First-principles data

| Crystal | Symmetry | Case | Functional | Remark | Result |
|---|---|---|---|---|---|
| GaAl4Sb5 | I-4m2 | - | GGA-PBEsol | doubtful: two programs disagree under PBEsol | ε∞ (isotropic average) 12.94 |
| Ag2CuTaTe4 | P-42m | under 6 GPa | GGA-PBEsol | doubtful | ε∞ (isotropic average) 11.40; orientationally averaged refractive index in the long-wavelength limit 3.377 |
| La6MoO12 | R-3 | -0.75% biaxial strain in the (10-10) plane | r2SCAN+D3(BJ) | - | ε∞ (isotropic average) 4.599; orientationally averaged refractive index in the long-wavelength limit 2.145 |
| SnPbCd2SeTe3 | Pm | - | GGA-PBEsol | doubtful | ε∞ (isotropic average) 12.29; orientationally averaged refractive index in the long-wavelength limit 3.506 |